α-cristobalite SiO$_2$(101) surface with a single-silanol density of 4.9 nm⁻², reaction O-H* + Mo(PhEt)2 → O-Mo(PhEt)(PhEt·H)* (Mo(PhEt)2 = bis(ethylbenzene)molybdenum), 1.63 nm² cell, gas at 10 Pa | transition-state theory on r2SCAN+rVV10 (remark: this method missed its lab check on sticking probabilities; a lower path may exist) | k$_B$ T² d ln k/dT for the reaction from the adsorbed state at 250 °C: 1.27 eV | log10 of the frequency factor for reaction of the adsorbed molecule in s⁻¹ at 250 °C: 11.8 | lg(k/s⁻¹) for the reaction starting from the adsorbed state, 250 °C: -0.5 | decadic logarithm of the reverse reaction rate constant, k in s⁻¹, at 250 °C: 4.3 | log10 of the one-way (forward) rate per site in s⁻¹ at 250 °C, with no reverse reaction: -5.8
Cu$_2$O(100) with bridging OH at an areal density of 5.6/nm², standing in for copper's native oxide, reaction O-H* + hexyne → O-(hexyne·H)* (with one of the surface's O pulled off it and onto the C; hexyne = 3-hexyne), 1.43 nm² cell, gas at 10 Pa | transition-state theory on HSE06-D3(BJ)//r2SCAN+rVV10 (remark: r2SCAN+rVV10 missed its lab check on sticking probabilities; a lower path may exist) | k$_B$ T² d ln k/dT for the reaction from the adsorbed state at 250 °C: 1.93 eV | lg(k/s⁻¹) for the reaction starting from the adsorbed state, 250 °C: -7.3 | decadic logarithm of the reverse reaction rate constant, k in s⁻¹, at 250 °C: -11.7 | log10 of the reaction probability per surface collision at 250 °C: -16.9
clean Ru(0001), reaction C8H20NSi* + H2O → SiMe2(nBu)(NMe2) + OH* at a full inhibitor layer of butyl(dimethylamino)dimethylsilane (bound by SiMe2(nBu)(NMe2) → SiC8H20N* + ½ H2; 1.9 per nm²), 1.57 nm² cell, gas at 10 Pa | transition-state theory on optB88-vdW//r2SCAN+rVV10 (remark: r2SCAN+rVV10 missed its lab check on layers' densities and losses) | k$_B$ T² d ln k/dT for the reaction from the adsorbed state at 250 °C: 0.74 eV | lg(k/s⁻¹) for the reaction starting from the adsorbed state, 250 °C: 5.7 | decadic logarithm of the reverse reaction rate constant, k in s⁻¹, at 250 °C: 5.1 | E$_A$ (Arrhenius) for volatile product desorption at 250 °C: 1.18 eV | log10(k$_{des}$/s⁻¹) of the gaseous product at 250 °C: 7.9 | log10 of the reaction probability per surface collision at 250 °C: -7.8
amorphous Si3N4 with 4.3 NH2 and 4.3 NH per nm², reaction [C8H17O3P]H* + Hf(NMe2)4 → [C8H17O3P]Hf(NMe2)3* + HNMe2 (Hf(NMe2)4 = tetrakis(dimethylamido)hafnium) at a full inhibitor layer of octylphosphonic acid (bound by OctPO3H2 + NH2* → PC8H18O3* + NH3; 4.3 per nm²), 1.16 nm² cell, gas at 10 Pa | transition-state theory on r2SCAN+rVV10 (remark: not checked against measurements; from a constrained structure, not a true saddle; its edge-sharing tetrahedra may be unusually reactive; one patch of a glass that a learned potential made; the slab has a lower form; with estimated vibrations) | k$_B$ T² d ln k/dT for the reaction from the adsorbed state at 250 °C: 3.84 eV | log10 of the frequency factor for reaction of the adsorbed molecule in s⁻¹ at 250 °C: 8.6 | lg(k/s⁻¹) for the reaction starting from the adsorbed state, 250 °C: -28.4 | log10 of the reaction probability per surface collision at 250 °C: -42.6
amorphous HfO$_2$ with 6.7 OH per 100 Å² of surface, reaction CoCp(CO)2 → Co(C5H5)(CO)* + CO (CoCp(CO)2 = dicarbonyl(cyclopentadienyl)cobalt), 1.19 nm² cell, gas at 10 Pa | transition-state theory on rev-vdW-DF2//r2SCAN+rVV10 (remark: this method missed its lab check on sticking probabilities; a higher saddle may lie on the way; one patch of a glass that a learned potential made; other bonds change too; the saddle may be that of another motion) | k$_B$ T² d ln k/dT for the reaction from the adsorbed state at 250 °C: 1.66 eV | lg(k/s⁻¹) for the reaction starting from the adsorbed state, 250 °C: -2.9 | decadic logarithm of the reverse reaction rate constant, k in s⁻¹, at 250 °C: 8.0 | log10 of the reaction probability per surface collision at 250 °C: -14.2
clean Cu(110), reaction Ru(EtCp)2 → C14H17Ru* + H* (by C-H scission; Ru(EtCp)2 = bis(ethylcyclopentadienyl)ruthenium), 1.08 nm² cell, gas at 10 Pa | transition-state theory on optB88-vdW//r2SCAN+rVV10 (remark: r2SCAN+rVV10 missed its lab check on sticking probabilities; crowded by its periodic images) | k$_B$ T² d ln k/dT for the reaction from the adsorbed state at 250 °C: 0.84 eV | lg(k/s⁻¹) for the reaction starting from the adsorbed state, 250 °C: 4.3
bare TiN(100), reaction Mo(CO)6 → Mo(CO)5* + CO* at a full inhibitor layer of benzotriazole (bound by benzotriazole → C6H4N3* + ½ H2; 5.0 per nm²), less one molecule per cell,, 1.78 nm² cell, gas at 10 Pa | transition-state theory on rev-vdW-DF2//r2SCAN+rVV10 (remark: not checked against measurements; a higher saddle may lie on the way; with estimated vibrations) | k$_B$ T² d ln k/dT for the reaction from the adsorbed state at 250 °C: 3.76 eV | lg(k/s⁻¹) for the reaction starting from the adsorbed state, 250 °C: -25.7 | log10 of the reaction probability per surface collision at 250 °C: -40.2
amorphous MoO3 with 4.1 OH per nm² (a model of molybdenum's native oxide), carrying the product of O-H* + Ru(dmpd)2 → O-Ru(dmpd)* + Hdmpd, reaction Ru(dmpd)* + H2 → RuH(dmpd)* + H* (with that H on an atom that held the fragment), 1.46 nm² cell, gas at 10 Pa | transition-state theory on optB88-vdW//r2SCAN+rVV10 (remark: not checked against measurements; from a constrained structure, not a true saddle; one patch of a glass that a learned potential made; the precursor's own reaction is doubtful; with estimated vibrations) | k$_B$ T² d ln k/dT for the reaction from the adsorbed state at 250 °C: 1.15 eV | lg(k/s⁻¹) for the reaction starting from the adsorbed state, 250 °C: 0.8 | decadic logarithm of the reverse reaction rate constant, k in s⁻¹, at 250 °C: 2.1 | log10 of the one-way (forward) rate per site in s⁻¹ at 250 °C, with no reverse reaction: -6.9
clean W(110), reaction MoCp2H2 → MoH(C5H5)2* + H* (MoCp2H2 = bis(cyclopentadienyl)dihydridomolybdenum) at a full inhibitor layer of aniline (bound by aniline → C6H6N* + ½ H2; 2.7 per nm²), 1.48 nm² cell, gas at 10 Pa | transition-state theory on r2SCAN+rVV10 (remark: not checked against measurements; a higher saddle may lie on the way; from a constrained structure, not a true saddle; other bonds change too; the inhibitors move aside, over an unknown barrier; the top may be a constrained point on the way into the layer; with estimated vibrations) | k$_B$ T² d ln k/dT for the reaction from the adsorbed state at 250 °C: 0.94 eV | log10 of the frequency factor for reaction of the adsorbed molecule in s⁻¹ at 250 °C: 12.1 | lg(k/s⁻¹) for the reaction starting from the adsorbed state, 250 °C: 3.0 | log10 of the reaction probability per surface collision at 250 °C: -6.4
clean (001) surface of C54-type TiSi$_2$, reaction C5H7O2* + H2 → Hacac + H* at a full inhibitor layer of acetylacetone (enol) (bound by Hacac → C5H7O2* + H*; 2.6 per nm²), 1.57 nm² cell, gas at 10 Pa | transition-state theory on rev-vdW-DF2//r2SCAN+rVV10 (remark: r2SCAN+rVV10 missed its lab check on layers' densities and losses; from a constrained structure, not a true saddle; the slab has a lower form; with estimated vibrations) | k$_B$ T² d ln k/dT for the reaction from the adsorbed state at 250 °C: 0.93 eV | lg(k/s⁻¹) for the reaction starting from the adsorbed state, 250 °C: 1.9 | log10 of the reaction probability per surface collision at 250 °C: -20.7
amorphous Al2O3 with 7.2 OH per nm², reaction O-H* + ZnEt2 → O-ZnEt* + C2H6 (ZnEt2 = diethylzinc) at a full inhibitor layer of (dimethylamino)trimethylsilane (bound by SiMe3(NMe2) + H* → SiC3H9* + C2H7N; 2.7 per nm²), less one molecule per cell,, 1.11 nm² cell, gas at 10 Pa | transition-state theory on HSE06-D3(BJ)//r2SCAN+rVV10 (remark: not checked against measurements; one patch of a glass that a learned potential made; the slab has a lower form; with estimated vibrations) | k$_B$ T² d ln k/dT for the reaction from the adsorbed state at 250 °C: 0.48 eV | lg(k/s⁻¹) for the reaction starting from the adsorbed state, 250 °C: 8.5 | decadic logarithm of the reverse reaction rate constant, k in s⁻¹, at 250 °C: -5.4 | E$_A$ (Arrhenius) for volatile product desorption at 250 °C: 0.34 eV | log10(k$_{des}$/s⁻¹) of the gaseous product at 250 °C: 11.7 | log10 of the reaction probability per surface collision at 250 °C: 0.0
0.50 ML O/Mo(110) in the (2×1) phase (3-fold hollow sites), reaction Hf(NEtMe)4 → C12H31HfN4* + H* (by C-H scission, on the surface's metal atoms; Hf(NEtMe)4 = tetrakis(ethylmethylamido)hafnium), 1.12 nm² cell, gas at 10 Pa | transition-state theory on rev-vdW-DF2//r2SCAN+rVV10 (remark: this method missed its lab check on sticking probabilities; crowded by its periodic images; other bonds change too; with estimated vibrations) | k$_B$ T² d ln k/dT for the reaction from the adsorbed state at 250 °C: 0.25 eV | lg(k/s⁻¹) for the reaction starting from the adsorbed state, 250 °C: 11.3 | decadic logarithm of the reverse reaction rate constant, k in s⁻¹, at 250 °C: 11.5 | log10 of the reaction probability per surface collision at 250 °C: 0.0
hydroxylated monoclinic ZrO$_2$(-111) facet bearing 4.5 bridging OH groups per square nanometer, reaction O-H* + Ru(acac)3 → O-Ru(acac)2* + Hacac (Ru(acac)3 = tris(acetylacetonato)ruthenium), 1.33 nm² cell, gas at 10 Pa | transition-state theory on optB88-vdW//r2SCAN+rVV10 (remark: r2SCAN+rVV10 missed its lab check on sticking probabilities; a lower, reacted state exists; crowded by its periodic images) | k$_B$ T² d ln k/dT for the reaction from the adsorbed state at 250 °C: 0.82 eV | lg(k/s⁻¹) for the reaction starting from the adsorbed state, 250 °C: 4.4 | decadic logarithm of the reverse reaction rate constant, k in s⁻¹, at 250 °C: 4.0 | log10 of the reaction probability per surface collision at 250 °C: -2.9
native oxide of tungsten, modeled as amorphous WO$_3$ with 4.1 OH per nm², reaction O-H* + HfCl4 → O-HfCl3* + HCl at a full inhibitor layer of trimethoxy(propyl)silane (bound by Si(nPr)(OMe)3 + H* → SiC5H13O2* + CH4O; 2.0 per nm²), less one molecule per cell,, 1.46 nm² cell, gas at 10 Pa | transition-state theory on HSE06-D3(BJ)//r2SCAN+rVV10 (remark: not checked against measurements; an unconfirmed saddle; one patch of a glass that a learned potential made; with estimated vibrations) | k$_B$ T² d ln k/dT for the reaction from the adsorbed state at 250 °C: 1.34 eV | lg(k/s⁻¹) for the reaction starting from the adsorbed state, 250 °C: 0.2 | log10 of the reaction probability per surface collision at 250 °C: -2.0
bare Co(0001), reaction MoCl5 → MoCl4* + Cl* at a full inhibitor layer of butanal (bound by butanal → C4H7O* + ½ H2; 6.1 per nm²), 1.47 nm² cell, gas at 10 Pa | transition-state theory on optB88-vdW//r2SCAN+rVV10 (remark: not checked against measurements; an unconfirmed saddle; the adsorbed precursor is ionized, so this holds only at about one per cell; the inhibitors move aside, over an unknown barrier; with estimated vibrations) | k$_B$ T² d ln k/dT for the reaction from the adsorbed state at 400 °C: 2.33 eV | lg(k/s⁻¹) for the reaction starting from the adsorbed state, 400 °C: -5.3 | log10 of the one-way (forward) rate per site in s⁻¹ at 400 °C, with no reverse reaction: -11.1
amorphous Ta$_2$O$_5$ with 4.7 OH per 100 Å² of surface, reaction O-H* + Ru(cymene)(chd) → O-Ru(cymene)(chd·H)* (Ru(cymene)(chd) = (1,3-cyclohexadiene)(p-cymene)ruthenium), 1.27 nm² cell, gas at 10 Pa | transition-state theory on optB88-vdW//r2SCAN+rVV10 (remark: r2SCAN+rVV10 missed its lab check on sticking probabilities; a lower path may exist; one patch of a glass that a learned potential made; the slab has a lower form) | k$_B$ T² d ln k/dT for the reaction from the adsorbed state at 250 °C: 0.82 eV | lg(k/s⁻¹) for the reaction starting from the adsorbed state, 250 °C: 4.1 | log10 of the one-way (forward) rate per site in s⁻¹ at 250 °C, with no reverse reaction: 3.4